| Crystal | Symmetry | Case | Theory | Result |
|---|---|---|---|---|
| C₂₀H₁₈ | C2 | at 4.5 GPa | GLLB-SC | calculated bandgap 3.95 eV |
| HfAlNbN₃ | P3m1 | - | RPA@r2SCAN | formation energy per atom -1.33 eV per atom |
| PNO₂F₆ | C2/m | +2% biaxial strain in the (001) plane, other dimensions held | B1WC | calculated minimum direct band gap 5.345 eV |
| CdSc2S4 | R-3m | - | HLE16 | effective mass of electrons 1.14 m0 |
| ordered Ag₅AuAl₀.₅In₁.₅ | Pmmm | - | r2SCAN | calculated bandgap 0.00 eV |
| NbPt | Pm-3m | - | HSE06 | volume 16.7 Å³/atom |
| PtAg₅ | P-62m | - | MACE-MPA-0 (machine-learned potential) | formation energy per atom 0.00 eV per atom |
| TaMo7 | P4/mmm | -1.6% uniaxial strain along [110] | PBEsol | volume 15.4 Å³/atom |
| WTiMo₂Te₈ | Imm2 | +1.2% uniaxial strain along [010] | r2SCAN+rVV10 | unit-cell parameter a 3.577 Å; length of lattice vector b 28.40 Å; c 6.235 Å; volumetric mass density 7.574 g cm⁻³; average nearest-neighbor distance ⟨dNN⟩ 2.733 Å; distance from molybdenum to the closest atom in its first coordination shell 2.730 Å |
| LaMnIn₅ | P4/mmm | +1% biaxial strain in the (100) plane, other dimensions held | PBEsol | electronic DOS in a window of about ±0.2 eV centered on the Fermi energy 0.630 states/eV per atom; spin polarization ratio near the Fermi energy -28.15 %; largest local magnetic moment (spin contribution) 2.905 Bohr magnetons; strain energy 1.615 meV per atom; average of the two in-plane principal stresses (tension taken as positive) 1.471 GPa |
| SnBi₂Se₂Te₂ | I-4m2 | - | MN15-L | calculated bandgap 0.00 eV |
| Ru₅Pt₂Si₂Ge₂ | P3m1 | at 10 GPa | r2SCAN | unit-cell parameter a 4.034 Å; c 11.10 Å; volumetric mass density 11.64 g cm⁻³; average nearest-neighbor distance ⟨dNN⟩ 2.451 Å; distance from platinum to the closest atom in its first coordination shell 2.537 Å; maximum distance from Pt to its first-shell neighbors 3.082 Å |